{"compound": "amorphous Ga-Zn oxide (Ga:Zn = 1:1)", "system": "Zn atom (bonded to 4 O at 1.88 to 2.20 Å), defect-free, quenched sample 8", "method": "r2SCAN with semicore states", "remark": "such values missed their lab check; a learned potential made the glass", "nuclear quadrupole coupling constant C_Q of ⁶⁷Zn [MHz]": 31.9}
{"compound": "a-InZnO (In:Zn = 1:2)", "system": "Zn atom (bonded to 4 O; 3.81 Å from the defect) at an O vacancy (charge +2; the missing O was bonded to 2 In and 2 Zn; nearest metals Zn at 2.3 Å, Zn at 2.3 Å, In at 2.7 Å, In at 3.0 Å and Zn at 3.0 Å)", "method": "HSE06 on r2SCAN geometries", "remark": "such values missed their lab check; a learned potential made the glass", "nuclear quadrupole coupling constant C_Q of ⁶⁷Zn [MHz]": 21.2}